Computed values

formula	case	functional	remark	PAW-sphere p spin population of the atom [electrons]
baddeleyite-type HfO2	La-for-Hf substitution neighboring a N-for-O substitution, charge -1, spin 1/2, on the O site with 4 Hf at a mean 2.20 Å, about C1 symmetry, nucleus: O with 3 Hf at 2.05 to 2.15 Å, 2.79 Å from the atom with the most spin	HSE06	this charge is never the stable one	0.027